r2SCAN with a full core hole predicts that an O atom (of a hydroxyl; neighbours Zn at 2.00 Å (which has 4 O), In at 2.16 Å (5 O), In at 2.60 Å (6 O); H at 0.977 Å; 0.98 Å from the defect) at interstitial H (charge +1; as a hydroxyl; nearest metals Zn at 2.3 Å, In at 2.5 Å, Zn at 2.8 Å, In at 2.9 Å and Zn at 3.1 Å) in amorphous InGaZnO4 cooled from the melt at 270 K/ps (spectrum broadened by 1 eV, photon energies calibrated using the experimental ZnO peak) (remark: not checked against measurements; a learned potential made the glass) has an O K-edge absorption cross section at the 1st of 2 peaks of 1.43 Mb and a peak absorption cross section at the oxygen K edge (2nd peak out of 2) of 0.91 Mb.
r2SCAN ΔSCF on r2SCAN+rVV10 geometries predicts that a Cl atom (in C2H6ClSi; bonded to Si, and to Ir of the surface) of reacted SiMe2Cl2 (split into C2H6ClSi (on Ir) and Cl (on Ir)) on clean (111) surface of iridium (adsorbate coverage of 0.98 per nm²) (remark: its lab check passed, but had no case like this; other products may be lower) has a Cl 2p3/2 core-level binding energy relative to EF (calibrated against one experimental peak) of 198.75 eV.
r2SCAN on r2SCAN+rVV10 geometries predicts that a Cr atom (in C5CrO5; bonded to 5 C, and to 2 Cu of the surface) of reacted Cr(CO)6 (split into C5CrO5 (on Cu) and CO (on Cu)) on clean (111) surface of copper (adsorbate coverage of 1.14 per nm²) (remark: other products may be lower) has a ground-state Bader charge of Cr of 1.12 e, a Bader charge on Cr in the core-hole state, including the charge of the hole of 0.86 e and a ΔN_Bader of the adsorbate (core-hole state minus ground state, overestimates charge transfer) of 0.86.
CCSD(T)//ωB97X-D3(BJ) predicts that the gas-phase dissociative ionization e⁻ + InMe2(PH3) → InMe(PH3)⁺ + CH3 + 2 e⁻ (remark: not checked against measurements) has a thermochemical threshold at 0 K of 8.04 eV.
RPBE ΔSCF on r2SCAN+rVV10 geometries gives a surface Ti atom (bonded to 5 N, and to N of the adsorbate; 0.1 Å below the adsorbate-free surface's top heavy atom; one of 2 alike) beside intact adsorbed SiMe2(NMe2)2 on clean TiN(100) slab (adsorbate coverage of 0.86 per nm²) (remark: its lab check passed, but had no case like this; the hole is probably overscreened in this small cell) a Ti 2p3/2 binding energy shift relative to the substrate peak of 0.12 eV.
LAK on r2SCAN geometries predicts that an In atom (neighbours O at 2.07, 2.09, 2.12, 2.15, 2.33 and 2.39 Å; nearest metal In at 3.33 Å; 2.85 Å from the defect) at interstitial H (charge +1; as a hydroxyl; nearest metals In at 2.6 Å, In at 2.8 Å, In at 2.8 Å, In at 3.0 Å and Ga at 3.1 Å) in amorphous In-Ga-Zn oxide (In:Ga:Zn = 2:1:1) (remark: such values missed their lab check, which had only other elements; a learned potential made the glass) has a ¹¹⁵In C_Q of 292 MHz and an electric field gradient asymmetry parameter of 0.12.
HSE06 gives Sn on Hf's site next to a vacancy of O in monoclinic HfO2 (P21/c) (on the O site with 3 Hf neighbours at a mean 2.08 Å, net spin 0 μB at charge +2 and 1 μB at charge +1, in a metastable form at charge +2) (remark: one charge is never the lowest (negative U)) a mass-weighted displacement ΔQ between charge states +2 and +1 of 3.78 amu^½ Å and a ΔR_max between charge states +2 and +1 of 0.26 angstrom.
r2SCAN predicts that a carbon–scandium defect pair (C_i–Sc_Si) in 4H-SiC (4H polytype, charge +1, Cs symmetry, local vibrational mode: the only one, mainly a stretch of C-C) has a harmonic vibrational frequency of 1765 cm⁻¹, a harmonic LVM frequency (defect carbon as ¹³C instead of ¹²C) of 1731 cm⁻¹ and an ω_harm (¹²C → ¹³C at one C 1.26 Å from defect C) of 1730 cm⁻¹.
rev-vdW-DF2 predicts that SiH3F* dissociation to SiH2F* + H* on the NiSi(111) surface exposing both Ni and Si (remark: not checked against measurements) has a ΔEr (each adsorbed species calculated separately) of -1.16 eV.
rev-vdW-DF2 predicts that the reaction W(N(CH3)2)2* + H* → W(N(CH3)2)* + HN(CH3)2* on W(110) (remark: this method puts whole depositions too far uphill) has a ΔEr (each adsorbed species calculated separately) of 1.60 eV.
HSE06 ΔSCF on r2SCAN+rVV10 geometries predicts that an N atom (in C16H41N4Nb; bonded to H, 2 C and Nb; donating an H bond to O; N-C 1.48 to 1.50 Å, N-Nb 2.29 Å) of reacted Nb(NtBu)(NEt2)3 (turned into C16H41N4Nb (with H2 from the slab, on O)) on (101) face of alpha-cristobalite SiO2 carrying 4.9 hydroxyls per square nanometre as single silanols (adsorbate coverage of 0.61 per nm²) (remark: its lab check passed, but had no case like this; other products may be lower) has a N 1s core-electron binding energy (CEBE) from the adsorbate-free substrate's vacuum level on a scale anchored to one measured line of 404.89 eV.
LDA predicts that w-Zn0.67Mg0.33O:Sr with Sr at 8.33% of cation sites (fully relaxed, single Zn28Mg16Sr4O48 SQS, single domain) (remark: not checked against measurements) has a piezoelectric stress constant e33 of 1.58 C/m², a piezoelectric stress constant e31 of -0.60 C/m², a piezoelectric stress constant e15 of -0.52 C/m² and an effective piezoelectric stress coefficient e31,f of a clamped film of -1.56 C/m².
B2GP-PLYP-D3(BJ)//ωB97X-D3(BJ) predicts that gaseous ZrCl3I (name: trichloroiodozirconium) (remark: not checked against measurements; probably a little low, as the bonds to iodine come out too short) has an EA_vert of 1.14 eV and a vertical electron detachment energy of the anion of 2.07 eV.
r2SCAN predicts that the (111)[1-10] symmetrical tilt grain boundary in TiO2 with the rutile structure (remark: may depend on the cell's size) has a radius of the largest empty sphere, measured to the nearest atom center of 1.94 angstrom.
optB88-vdW//rev-vdW-DF2 gives *MoCl5 → *MoCl4 + *Cl on Mo(110) predosed with hydrogen to 5.3 atoms nm⁻² (1.12 nm² surface supercell) (remark: the same calculation in rev-vdW-DF2 missed its lab check on clean surfaces' barriers; the clean surface's value is doubtful; further bonds break past the saddle; the top lies below the separated reactants or products) a coverage-induced shift of the transition-state energy from its clean-surface value, both relative to the gas phase of -0.03 eV.
PBE0-D3(BJ)//ωB97X-D3(BJ) predicts that the gas-phase dissociative electron attachment e⁻ + ZrCp(NMe2)2 → Zr(NMe2)2 + Cp⁻ (remark: not checked against measurements; a ground state's spin is unsure) has a thermochemical threshold at 0 K of 2.66 eV.
r2SCAN+rVV10 predicts that one NO molecule in OSG network (SiCOH) of composition Si30C10O55H30 with a third as many CH3 groups as silicon atoms (at the bottleneck of one simulation cell, centered 1.66 Å from the nearest atom of the unperturbed glass, shortest guest–host contact N···H 2.18 Å) (remark: not checked against measurements; the glass is a bond-switching model; the search can miss sites where the gas takes an electron or reacts; the barrier is only a lower bound for its path; the top is approximate, as no saddle converged) has an overall permeation barrier along the optimal minimum-energy path (MEP) through the glass, referenced to the isolated gas species of 0.25 eV, an Ea for diffusion (highest transition state on the easiest route through the glass vs. the most stable site) of 0.56 eV and a ZPE correction to the permeation barrier of 0.04 eV.
r2SCAN gives Zr3Al3C5 (P63/mmc, hexagonal) (at the r2SCAN equilibrium geometry) an average Fermi velocity of 8.12 ×10⁵ m/s.
HSE06 (relaxed in HSE06) gives Cl occupying the oxygen site in amorphous 5:1:3 In-Ga-Zn oxide (EF at CBM, vs. ½Cl2 and ½O2, original O-site coordination: 1 Zn (2.10 Å) + 3 In (2.10, 2.12, 2.33 Å)) (remark: a learned potential made the glass; not checked against measurements; one site in one model) a defect formation energy, q = +1 of 1.39 eV.
DD-r2SCAN predicts that substitutional zirconium (Zr_Si) in diamond cubic Si (Fd-3m, cubic) (lowest formation energy configuration for each q) has an algebraically smallest eigenvalue of Pij, the elastic dipole tensor, in the 0 charge state (positive if the crystal expands) of -7.4 eV, an intermediate eigenvalue of the elastic dipole tensor in charge state 0 (positive for lattice expansion) of 10.0 eV and a maximum eigenvalue of the elastic dipole tensor Pij for q = 0 (positive = expansive) of 10.0 eV.
HSE06-D3(BJ)//r2SCAN+rVV10 gives bis(tert-butylimido)bis(dimethylamido)molybdenum adsorbed on a full inhibitor layer of bis(dimethylamino)dimethylsilane (bound by SiMe2(NMe2)2 + H* → SiC4H12N* + C2H7N; 1.8 per nm²), less one molecule per cell, on amorphous Al2O3 with 7.2 OH per 100 Å² of surface (1.11 nm² surface unit cell) (remark: not checked against measurements; crowded by its periodic images; it binds more strongly between the inhibitors; one patch of a glass that a learned potential made; the slab has a lower form) an adsorption energy for molecular (undissociated) adsorption, negative if favourable of -1.36 eV.
rev-vdW-DF2 gives molybdenum ad-atom on a single freestanding sheet of 2H-phase MoTe2 (remark: the same atoms are lower as another defect; such values missed their lab check) a donor level (+1/0) above Ev of 0.61 eV, a donor level (+1/0) below Ec of 0.50 eV and a (+1/0) charge transition level relative to the vacuum level of -4.47 eV.
HSE06 on r2SCAN geometries predicts that an O atom (bonded to 3 Ga; 3.17 Å from the defect) at interstitial H (charge -1; as a hydroxyl; nearest metals Ga at 2.5 Å, Ga at 2.5 Å, Ga at 2.6 Å, Ga at 2.7 Å and Ga at 2.7 Å) in amorphous-phase Ga2O3 (remark: such values missed their lab check; a learned potential made the glass; metals trap two of the electrons, and in HSE06 such forms are almost never as stable as charge +1; includes a lasting rearrangement of the glass) has a ¹⁷O quadrupolar coupling constant C_Q of 5.91 MHz.
r2SCAN predicts that a Zn atom (with a share of the trapped electrons; neighbours O at 1.95 and 2.03 Å; H at 1.78 Å; nearest metal Zn at 2.42 Å; 1.78 Å from the defect) at an O vacancy holding one H (charge -1; as H on metal; the missing O was bonded to 4 Zn; nearest metals Zn at 1.8 Å, Zn at 1.9 Å, Zn at 2.2 Å, Zn at 2.8 Å and Zn at 3.4 Å) in amorphous indium-zinc oxide (1:5 In:Zn) (remark: such values missed their lab check; a learned potential made the glass; it may ionize in a larger cell; metals trap two of the electrons, and in HSE06 such forms are almost never as stable as charge +1) has a ⁶⁷Zn quadrupolar coupling constant C_Q of 31.3 MHz and an electric field gradient asymmetry parameter of 0.49.